DFT results

| formula | system | method | remark | result |
|---|---|---|---|---|
| amorphous Ga-Zn oxide (Ga:Zn = 5:1) | O atom (neighbours Ga at 1.87 Å (which has 4 O), Ga at 1.88 Å (5 O), Ga at 1.98 Å (4 O); 2.66 Å from the defect) at interstitial H (charge -1; as H on metal; nearest metals Ga at 1.5 Å, Ga at 2.4 Å, Ga at 2.6 Å, Ga at 3.0 Å and Ga at 3.1 Å) | HSE06 on r2SCAN geometries | such values missed their lab check; a learned potential made the glass; usually not the lowest form at this charge | quadrupole coupling C_Q of ¹⁷O 3.83 MHz; field-gradient asymmetry η 0.50 |
| amorphous oxide of In and Zn in the atomic ratio 2:1 | O atom (bonded to 3 In and 1 Zn; 2.90 Å from the defect) at an O vacancy (charge 0; the missing O was bonded to 3 In; nearest metals In at 1.7 Å, In at 2.1 Å, In at 3.4 Å, In at 3.6 Å and In at 3.8 Å) | HSE06 on r2SCAN geometries | such values missed their lab check; a learned potential made the glass; it may ionize in a larger cell | quadrupole coupling C_Q of ¹⁷O 3.26 MHz |
| amorphous oxide of In and Ga in the atomic ratio 2:1 | O atom (bonded to 3 Ga; 3.38 Å from the defect) at interstitial H (charge -1; as a hydroxyl; nearest metals Ga at 2.4 Å, In at 2.7 Å, In at 2.8 Å, Ga at 2.8 Å and In at 3.0 Å) | HSE06 on r2SCAN geometries | such values missed their lab check; a learned potential made the glass; it may ionize in a larger cell; metals trap two of the electrons, and in HSE06 such forms are almost never as stable as charge +1 | quadrupole coupling C_Q of ¹⁷O 5.54 MHz |
| amorphous oxide of In and Ga in the atomic ratio 1:2 | O atom (bonded to 2 In and 2 Ga; 3.21 Å from the defect) at an O vacancy holding one H (charge +1; as H on metal; the missing O was bonded to 3 Ga; nearest metals Ga at 1.7 Å, Ga at 1.9 Å, Ga at 2.2 Å, In at 3.2 Å and Ga at 3.7 Å) | HSE06 on r2SCAN geometries | such values missed their lab check; a learned potential made the glass; includes a lasting rearrangement of the glass | quadrupole coupling C_Q of ¹⁷O -2.94 MHz |
| non-crystalline In–Ga–Zn oxide with [In]:[Ga]:[Zn] = 3:2:1 | O atom (bonded to 1 In and 2 Ga; 2.70 Å from the defect) at an O vacancy with two H 2.1 and 4.1 Å away (charge +2; as one H on metal and a hydroxyl; the missing O was bonded to 1 In and 2 Ga; the metals nearest to the vacant site are Ga at 2.4 Å, In at 2.5 Å, Ga at 2.6 Å, In at 3.2 Å and In at 3.3 Å) | r²SCAN | such values missed their lab check; a learned potential made the glass; the sign means little, as η is near 1 | quadrupole coupling C_Q of ¹⁷O 4.09 MHz; field-gradient asymmetry η 1 |
| amorphous oxide of In and Zn in the atomic ratio 1:3 | O atom (bonded to 2 In and 2 Zn; 2.97 Å from the defect) at an O vacancy holding one H (charge -1; as H on metal; the missing O was bonded to 1 In and 3 Zn; nearest metals In at 1.5 Å, Zn at 1.8 Å, Zn at 1.9 Å, Zn at 2.2 Å and In at 3.3 Å) | r²SCAN | such values missed their lab check; a learned potential made the glass; it may ionize in a larger cell; metals trap two of the electrons, and in HSE06 such forms are almost never as stable as charge +1 | quadrupole coupling C_Q of ¹⁷O 2.49 MHz; field-gradient asymmetry η 0.48 |
| amorphous In-Ga-Zn oxide (In:Ga:Zn = 1:1:4) | O atom (bonded to 2 Ga and 2 Zn; to 2 Ga and 1 Zn without the defect; 3.47 Å from the defect) at an O vacancy (charge +2; the missing O was bonded to 4 Zn; nearest metals Zn at 1.9 Å, Zn at 2.0 Å, Zn at 2.2 Å, Zn at 2.5 Å and Zn at 3.4 Å) | r²SCAN | such values missed their lab check; a learned potential made the glass; includes a lasting rearrangement of the glass | quadrupole coupling C_Q of ¹⁷O -3.57 MHz; field-gradient asymmetry η 0.56 |
| non-crystalline In–Ga–Zn oxide with [In]:[Ga]:[Zn] = 4:1:1 | O atom (bonded to 2 In and 1 Ga; 3.40 Å from the defect) at an O vacancy (charge +2; the missing O was bonded to 3 In; nearest metals In at 2.3 Å, In at 2.4 Å, In at 2.8 Å, In at 3.6 Å and In at 3.6 Å) | r²SCAN | such values missed their lab check; a learned potential made the glass; includes a lasting rearrangement of the glass | quadrupole coupling C_Q of ¹⁷O 4.11 MHz; field-gradient asymmetry η 0.86 |
| amorphous oxide of Ga and Zn in the atomic ratio 1:2 | O atom (bonded to 1 Ga and 2 Zn; 3.38 Å from the defect) at an O vacancy (charge +2; the missing O was bonded to 4 Zn; nearest metals Zn at 2.4 Å, Zn at 2.5 Å, Zn at 2.7 Å, Zn at 2.8 Å and Zn at 3.2 Å) | LAK on r2SCAN geometries | such values missed their lab check; a learned potential made the glass | quadrupole coupling C_Q of ¹⁷O 4.62 MHz |
| non-crystalline In–Ga–Zn oxide with [In]:[Ga]:[Zn] = 1:4:1 | O atom (of a hydroxyl; neighbours Ga at 1.85 Å (which has 4 O), Ga at 2.10 Å (5 O), In at 2.37 Å (5 O); H at 1.014 Å; 1.01 Å from the defect) at interstitial H (charge -1; as a hydroxyl; nearest metals Ga at 2.2 Å, Ga at 2.7 Å, Ga at 2.7 Å, Ga at 2.8 Å and In at 3.0 Å) | LAK on r2SCAN geometries | such values missed their lab check; a learned potential made the glass; metals trap two of the electrons, and in HSE06 such forms are almost never as stable as charge +1; includes a lasting rearrangement of the glass | quadrupole coupling C_Q of ¹⁷O 4.71 MHz; field-gradient asymmetry η 0.69 |
| amorphous oxide of In and Ga in the atomic ratio 1:5 | O atom (bonded to 3 Ga at 1.86 to 1.89 Å), defect-free quenched configuration #4 | r2SCAN with semicore states | such values missed their lab check; a learned potential made the glass | quadrupole coupling C_Q of ¹⁷O 5.57 MHz |
| amorphous Ga2O3 | O atom (bonded to 3 Ga; 2.70 Å from the defect) at interstitial H (charge -1; as a hydroxyl; nearest metals Ga at 2.4 Å, Ga at 2.5 Å, Ga at 2.7 Å, Ga at 3.3 Å and Ga at 3.3 Å) | HSE06 on r2SCAN geometries | such values missed their lab check; a learned potential made the glass; metals trap two of the electrons; includes a lasting rearrangement of the glass | quadrupole coupling C_Q of ¹⁷O 6.27 MHz |
| amorphous In-Ga-Zn oxide (In:Ga:Zn = 2:1:2) | O atom (bonded to 1 In, 1 Ga and 1 Zn at 1.88 to 2.03 Å), defect-free, quenched sample 6 | r2SCAN with semicore states | such values missed their lab check; a learned potential made the glass | quadrupole coupling C_Q of ¹⁷O 6.26 MHz |
| non-crystalline In–Ga–Zn oxide with [In]:[Ga]:[Zn] = 2:3:1 | O atom (bonded to 2 In and 1 Ga at 1.84 to 2.25 Å), defect-free quenched configuration #6 | LAK on r2SCAN geometries | such values missed their lab check; a learned potential made the glass | quadrupole coupling C_Q of ¹⁷O 4.15 MHz |
| amorphous oxide of Ga and Zn in the atomic ratio 1:1 | O atom (bonded to 1 Ga and 2 Zn; 3.03 Å from the defect) at interstitial H (charge +1; as a hydroxyl; nearest metals Zn at 2.4 Å, Zn at 2.4 Å, Zn at 2.6 Å, Ga at 2.7 Å and Zn at 2.7 Å) | HSE06 on r2SCAN geometries | such values missed their lab check; a learned potential made the glass; includes a lasting rearrangement of the glass | quadrupole coupling C_Q of ¹⁷O 3.78 MHz |
| amorphous oxide of Ga and Zn in the atomic ratio 2:1 | O atom (bonded to 2 Ga and 2 Zn at 1.85 to 2.11 Å), defect-free quenched configuration #7 | LAK on r2SCAN geometries | such values missed their lab check; a learned potential made the glass | quadrupole coupling C_Q of ¹⁷O 2.97 MHz |
| amorphous In-Ga oxide (In:Ga = 3:1) | O atom (bonded to 3 In and 1 Ga; 3.91 Å from the defect) at interstitial H (charge -1; as H on metal; nearest metals In at 1.9 Å, In at 1.9 Å, In at 2.4 Å, In at 3.1 Å and In at 3.2 Å) | r²SCAN | such values missed their lab check; a learned potential made the glass; usually not the lowest form at this charge | quadrupole coupling C_Q of ¹⁷O 2.00 MHz; field-gradient asymmetry η 0.47 |
| a-InGaZnO4 (cooling rate 3 K/ps) | O atom (neighbours Ga at 1.96 Å (which has 4 O), In at 2.09 Å (5 O), In at 2.17 Å (5 O), Zn at 2.25 Å (5 O); 1.8 Å from the defect) at an O vacancy (charge +2; the missing O was bonded to 2 In and 1 Ga; nearest metals In at 2.0 Å, Ga at 2.1 Å, Ga at 2.5 Å, In at 2.7 Å and Ga at 3.3 Å) | LAK on r2SCAN geometries | such values missed their lab check; a learned potential made the glass | quadrupole coupling C_Q of ¹⁷O -2.81 MHz; field-gradient asymmetry η 0.38 |
| amorphous In-Ga-Zn oxide (In:Ga:Zn = 5:1:6) | O atom (bonded to 2 In and 2 Zn at 2.05 to 2.24 Å), defect-free, quenched sample 7 | r2SCAN with semicore states | such values missed their lab check; a learned potential made the glass | quadrupole coupling C_Q of ¹⁷O 4.80 MHz |
| amorphous In-Ga-Zn oxide (In:Ga:Zn = 1:3:6) | O atom (bonded to 1 In and 3 Zn; 3.34 Å from the defect) at interstitial H (charge -1; as a hydroxyl; nearest metals Ga at 2.5 Å, Zn at 2.7 Å, Ga at 2.8 Å, Zn at 2.9 Å and In at 2.9 Å) | HSE06 on r2SCAN geometries | such values missed their lab check; a learned potential made the glass; metals trap two of the electrons, and in HSE06 such forms are almost never as stable as charge +1; includes a lasting rearrangement of the glass | quadrupole coupling C_Q of ¹⁷O -2.33 MHz |
| amorphous oxide of Ga and Zn in the atomic ratio 1:5 | O atom (bonded to 1 Ga and 2 Zn at 1.84 to 1.96 Å) (the lower in coupling of 2 such), defect-free quenched configuration #4 | LAK on r2SCAN geometries | such values missed their lab check; a learned potential made the glass | quadrupole coupling C_Q of ¹⁷O 2.46 MHz |
| amorphous In-Ga oxide (In:Ga = 1:1) | O atom (bonded to 4 In; 3.24 Å from the defect) at an O vacancy with one H 2.5 Å away (charge -1; as H on metal; the missing O was bonded to 3 In; the metals nearest to the vacant site are In at 1.6 Å, In at 1.9 Å, In at 2.2 Å, Ga at 3.2 Å and In at 3.5 Å) | LAK on r2SCAN geometries | such values missed their lab check; a learned potential made the glass; metals trap two of the electrons, and in HSE06 such forms are almost never as stable as charge +1; the sign means little, as η is near 1 | quadrupole coupling C_Q of ¹⁷O 2.13 MHz |
| amorphous oxide of In and Zn in the atomic ratio 1:5 | O atom (bonded to 4 Zn at 1.97 to 2.04 Å), defect-free quenched configuration #6 | r2SCAN with semicore states | such values missed their lab check; a learned potential made the glass | quadrupole coupling C_Q of ¹⁷O 2.71 MHz |
| non-crystalline In–Ga–Zn oxide with [In]:[Ga]:[Zn] = 5:1:3 | O atom (bonded to 4 In at 2.12 to 2.41 Å), defect-free quenched configuration #6 | LAK on r2SCAN geometries | such values missed their lab check; a learned potential made the glass; the sign means little, as η is near 1 | quadrupole coupling C_Q of ¹⁷O -2.48 MHz |